{"formula": "bare W(110)", "case": "reaction [C4H9S]* + Hf(NEtMe)4 → NEtMe* + [C4H9S]Hf(NEtMe)3 (Hf(NEtMe)4 = tetrakis(ethylmethylamido)hafnium) at a full inhibitor layer of butanethiol (bound by BuSH → C4H9S* + ½ H2; 6.1 per nm²), 1.48 nm² cell", "xc": "r²SCAN+rVV10", "remark": "not checked against measurements; an inhibitor lifts off the surface, over an unknown barrier; from a constrained structure, not a true saddle", "ETS − E(separated reactants) [eV]": 8.95, "surface reaction barrier starting from the adsorbed state [eV]": 9.54}
{"formula": "amorphous HfO2 with 6.7 OH per nm²", "case": "reaction O-H* + HfCp(NMe2)3 → O-Hf(C5H5)(NMe2)2* + HNMe2 (HfCp(NMe2)3 = (cyclopentadienyl)tris(dimethylamido)hafnium) at a full inhibitor layer of benzotriazole (bound by benzotriazole + OH* → C6H4N3* + H2O; 4.2 per nm²), 1.19 nm² cell", "xc": "optB88-vdW//r²SCAN+rVV10", "remark": "not checked against measurements; a surface atom is drawn up, over an unknown barrier; from a constrained structure, not a true saddle; one patch of a glass that a learned potential made", "ETS − E(separated reactants) [eV]": 3.22, "surface reaction barrier starting from the adsorbed state [eV]": 4.41, "change in transition-state energy due to the inhibitor (inhibited − uninhibited, most favorable site on each) [eV]": 4.96}